[r²SCAN+D3(BJ)] Sr-Pd-In compound SrPd2In in R-3m, neutral palladium-site vacancy, 32-atom supercell, referenced to the pure elements (remark: doubtful): formation energy = 1.06 eV